Simulation summary

antipolar Pbca polymorph of Hf$_{0.5}$Zr$_{0.5}$O$_2$ containing 6.25% yttrium in its cation sublattice and 3.12% fluorine in its anion sublattice, relaxed lattice parameters and positions (zero stress), one Hf$_{15}$Zr$_{15}$Y$_2$O$_{62}$F$_2$ SQS, no configurational averaging
functional: r2SCAN+rVV10
remark: not checked against measurements
shortest edge of the pseudocubic cell: 5.030 Å
middle edge of the pseudocubic cell: 5.091 Å
longest edge of the pseudocubic cell: 5.256 Å

the gas-phase reaction GeCl(NMe2)3 → GeCl(NMe2)2 + NMe2
functional: a collision-limit estimate on ωB97M-V//PBE0-D3(BJ)
remark: not checked against measurements
log10 of an upper bound on the high-pressure rate constant in s⁻¹ (200 °C): -12.7
log10 of an upper bound on the high-pressure rate constant in s⁻¹ (300 °C): -6.9
log10 of an upper bound on the high-pressure rate constant in s⁻¹ (400 °C): -2.9

TiAlN$_2$ [I4$_1$/amd, tetragonal], Ru diffusion by exchange with a vacancy, atomically ordered alloy, impurity substituting for nitrogen and paired with a vacant nitrogen site
functional: optB86b-vdW on r2SCAN geometries
remark: not checked against measurements; a lower path may be missing; activation energies built on it missed their lab check
migration barrier (in all three dimensions): 3.55 eV
top of the highest hop in which the guest moves (above the lowest guest-vacancy pair): 3.55 eV

Ge (Fd-3m) with Sn on 3.12% of the Ge sites (1.4×10²¹ cm⁻³), periodic array of neutral dopants, at the undoped r2SCAN lattice, no spin-orbit coupling, conduction band edge taken at L
functional: LAK on r2SCAN geometries
remark: not checked against measurements
band velocity relative to the undoped band's (corrected for the array's band folding, conduction band, at the level that one electron per dopant would reach): 1
spectral weight kept by the unfolded band (conduction band, at the level that one electron per dopant would reach): 97 %
share of the band on Sn (conduction band, at the level that one electron per dopant would reach): 2.9 %
share of the band on the replaced atom before doping (conduction band, at the level that one electron per dopant would reach): 3.1 %

interstitial H in a stack of amorphous HfO$_2$ between TiN(001) electrodes with 5.2 extra O per nm², 2.4 Å from the outermost atomic plane of the electrode at interface 1, 8.6×10¹³ cm⁻²
functional: DFT (PBEsol)
remark: one site in one model; only its sign was checked against measurements
shift of the electron barrier (positive if the effective work function rises): -0.07 eV

fluorinated monoclinic HfO2(-111), with 18.3 F per nm², one impact of a neutral 35 eV Ar atom, incident along the normal, aimed at a point 0.1 Å from the middle of the widest gap between the top atoms, on a line that passes 1.73 Å from F 1.0 Å above the top and 1.85 Å from F 0.3 Å above the top, slab at 0 K, at the moment of the greatest force on the projectile
functional: r2SCAN+rVV10 on r2SCAN geometries
remark: not checked against measurements; one trajectory, not a mean
potential energy (relative to the slab at rest and the projectile far away): 25.07 eV

diamond cubic elemental silicon [Fd-3m, cubic], Cd interstitial (Cd$_{i}$), charge +1, spin 1/2, about Td symmetry, nucleus: Si with 4 Si at 2.34 to 2.35 Å, 4.88 Å from the atom with the most spin, mean of 4 alike
functional: HSE06 hybrid DFT
remark: this charge is never the stable one; probably depends on the cell's size; the isotropic part lacks core polarization
principal ²⁹Si hyperfine value (smallest in size): -63.5 MHz
principal ²⁹Si hyperfine value (middle in size): -63.5 MHz
principal ²⁹Si hyperfine value (largest in size): -76.7 MHz

the reaction CNH2* → CNH* + H* on Co/Si-terminated CoSi(100)
functional: r2SCAN+rVV10//rev-vdW-DF2
remark: not checked against measurements; the slab's lower magnetic state isn't used
reaction energy (each species adsorbed separately): -0.18 eV

amorphous SiO2 with 4.1 OH per nm², Si atom (in a molecule with no bond to the surface; bonded to 3 O and C) of intact adsorbed Si(nPr)(OMe)3, coverage 0.69 per nm²
functional: PBEsol ΔSCF on r2SCAN+rVV10 geometries
remark: not checked against measurements; one small patch, and a learned potential made the glass; the surface is metastable, as it has a lower form
core-level Si 2p3/2 binding-energy shift (relative to Si bonded to 3 O and C in gaseous Si(nPr)(OMe)3): 0.29 eV

solid Cd(Me)2, molecular solid crystallizing in P21/c, primitive cell containing 4 formula units
functional: r2SCAN-D4//rev-vdW-DF2
remark: the same calculation in rev-vdW-DF2 missed its lab check on differences between like compounds
static sublimation energy (no vibrations): 59.5 kJ/mol
sublimation enthalpy at 298 K: 54.6 kJ/mol
D4 dispersion part of the static sublimation energy: 23.0 kJ/mol

a-Al$_2$O$_3$ slab with 7.2 surface OH per nm², reaction O-H* + WCl5 → O-WCl4* + HCl, surface cell area 1.11 nm²
functional: rev-vdW-DF2//r2SCAN+rVV10
remark: not checked against measurements; one patch of a glass that a learned potential made; the slab has a lower form
reaction energy (from the separated reactants to the adsorbed products): -1.89 eV
reaction energy (from the separated reactants to the separated products): -1.47 eV
desorption energy of the gaseous product: 0.42 eV

gaseous FeCp, name: (cyclopentadienyl)iron
functional: B2GP-PLYP-D3(BJ)//ωB97X-D3(BJ)
remark: not checked against measurements; a ground state's spin is unsure
adiabatic electron affinity: 0.65 eV